| crystal | symmetry | method | enthalpy of mixing ΔH$_{mix}$ from the R-3m end members AgInO$_2$ and AgGaO$_2$ [meV per atom] |
|---|---|---|---|
| Ag3In2GaO6 | C2/m | OFR2 | 12.29 |